Simulation summary

When O vacancy with added N near the amorphous SiO2/amorphous InGaZnO4 interface (model 2) (at a depth of 3.2 Å in amorphous InGaZnO4 from interface 1) is calculated with HSE06 (remark: one site in one model; a nearby site is lower; a lower state of another sort isn't counted; a lower structure may be missing; not checked against measurements), the ΔE of the passivation reaction with N2 molecules as reference, EF = midgap of a-InGaZnO4 (ΔE < 0 exothermic) is 2.25 eV and the energy of reaction for passivation from NH3 with 3/2 H2 given off, Fermi energy at midgap of amorphous InGaZnO4 (negative = exothermic) is 3.37 eV.